| compound | case | method | remark | result |
|---|---|---|---|---|
| gaseous TaMeCl3 | name: trichloro(methyl)tantalum | binary-encounter-Bethe (BEB) theory on G0W0 levels//ωB97X-D3(BJ) | not checked against measurements | σ<sub>ion</sub> (total, electron impact, 8 eV) 0.0929 Å²; σ<sub>ion</sub> (total, electron impact, 10 eV) 0.339 Å²; σ<sub>ion</sub> (total, electron impact, 12 eV) 0.654 Å²; σ<sub>ion</sub> (total, electron impact, 15 eV) 2.93 Å²; σ<sub>ion</sub> (total, electron impact, 20 eV) 7.59 Å²; σ<sub>ion</sub> (total, electron impact, 30 eV) 13.5 Å² |
| gaseous AlCl2(hfac) | name: dichloro(hexafluoroacetylacetonato)aluminium | G0W0@ωB97X-D3(BJ)//ωB97X-D3(BJ) | not checked against measurements | ionization energy of occupied level 2, counted from the highest, degenerate levels grouped 11.8 eV; ionization energy of occupied level 3, counted from the highest, degenerate levels grouped 12.0 eV; ionization energy of occupied level 4, counted from the highest, degenerate levels grouped 12.3 eV; ionization energy of occupied level 5, counted from the highest, degenerate levels grouped 12.7 eV; ionization energy of occupied level 6, counted from the highest, degenerate levels grouped 13.4 eV; ionization energy of occupied level 7, counted from the highest, degenerate levels grouped 13.9 eV |
| thermal ALD of CuAl on Al/Cu-terminated η2-CuAl(001) (axes b < c < a) from Cu(P(CH3)3)Cp, then Al(CH3CH(CH2)CH3)3 | doses: 10 Pa for 2 s then 100 Pa for 10 s, with 5 s purges | a mean-field microkinetic model on optB88-vdW//rev-vdW-DF2 (worse than guessing on published processes) | this model missed its lab check; the precursor already loosens a ligand as it lands; the model has no sink for the precursor's carbon, so any that stays limits growth; the cycles deposit an excess of the co-reactant's metal, off the film's composition; the amount may depend on the film's assumed reach; the co-reactant alone keeps depositing its own metal | net Al growth per cycle at 100 °C 86 atoms/nm²; net Cu growth per cycle at 100 °C 22 atoms/nm²; net Al growth per cycle at 400 °C 7.2e+06 atoms/nm²; net Cu growth per cycle at 400 °C 28 atoms/nm² |
| Si<sub>30</sub>C<sub>10</sub>O<sub>55</sub>H<sub>30</sub> supercell representing OSG (SiCOH) with 1 terminal methyl per 3 Si | reaction Si-CH3 + H2S → Si-SH + CH4 of one molecule with one Si-CH3 bond, arithmetic mean across 3 typical bonds | rev-vdW-DF2 on r2SCAN+rVV10 geometries | barely checked against measurements; the glass is a bond-switching model; probably about 0.2 eV too low, to judge by coupled cluster on molecules; at some sites the saddle has a second imaginary mode | TS energy (relative to the isolated molecule and bare glass) 2.37 eV; activation barrier ΔE‡ referenced to the molecule's most stable precursor state at the bond 2.77 eV |
| m-HfO<sub>2</sub> | tungsten–silicon complex (W<sub>Hf</sub>–Si<sub>Hf</sub>), charge +1, spin 1/2, about C1 symmetry, nucleus: Hf with 7 O at 2.04 to 2.25 Å, 3.42 Å from the atom with the most spin | HSE06 hybrid DFT | hardly checked against measurements for such a metal; the isotropic part lacks core polarization | ¹⁷⁷Hf Fermi contact hyperfine interaction 13.7 MHz; ¹⁷⁷Hf dipolar HFC A<sub>dip</sub> (A∥ = A<sub>iso</sub> + 2A_dip) 0.43 MHz |
| (101)-oriented α-cristobalite SiO<sub>2</sub> with a single-silanol surface concentration of 4.9 × 10¹⁴ cm⁻² | O atom (bonded to C and Zr; accepting an H bond from O; one of 4 alike) of intact adsorbed Zr(OEt)4, coverage 0.61 × 10¹⁴ cm⁻² | r2SCAN ΔSCF on r2SCAN+rVV10 geometries | its lab check passed, but had no case like this | O 1s BE (vs. E<sub>vac</sub> of the adsorbate-free surface, one-point calibration to experiment) 536.51 eV; O 1s binding energy shift relative to the substrate peak -1.47 eV; ΔBE_initial(O 1s) vs. substrate peak -0.72 eV; relaxation contribution to the O 1s chemical shift with respect to the substrate peak -0.75 eV |
| orthorhombic PbZrO<sub>3</sub> | scandium-for-zirconium substitution (Sc<sub>Zr</sub>) | r2SCAN meta-GGA | this charge state isn't settled | Q<sub>Bader</sub>(Sc), q = +1 2.13 e; Q<sub>Bader</sub>(Sc), q = -1 2.11 e |
| one adsorbed H atom on an Au(100) substrate | - | transition-state theory on RPBE with r2SCAN+rVV10's prefactor | the same calculation in r2SCAN+rVV10 missed its lab check on barriers | site-to-site jump frequency per path along the easiest direction at 25 °C 3.5e+09 s⁻¹; site-to-site jump frequency per path along the easiest direction at 100 °C 1.9e+10 s⁻¹; site-to-site jump frequency per path along the easiest direction at 250 °C 1.4e+11 s⁻¹; site-to-site jump frequency per path along the easiest direction at 400 °C 4.5e+11 s⁻¹ |